Rb5AgO2S (P4/mmm); MS0; volume: 32.2 Å³ per atom
Y3SbO7 (Cmcm), Sc substituting for Y (8-fold site), 1 in 12; HSE06; substitution energy: 1.01 eV